[GLLB-SC] trigonal W₂S₃Se (space group P3m1): theoretical widest gap in the density of states around E_F = 1.285 eV, theoretical E_LUMO − E_HOMO = 1.285 eV
[DFT (PBE)] monoclinic hafnium titanate (space group P2₁/m), neutral Hf on the Ti site, 24-atom cell: theoretical widest gap in the density of states around E_F = 3.573 eV, theoretical E_LUMO − E_HOMO = 3.573 eV [measured: HfTiO4 (orthorhombic, Pbcn): optical gap 3.42 eV (film, annealed, indirect allowed transition, XPS Hf:Ti 0.38:0.62, optical absorption)]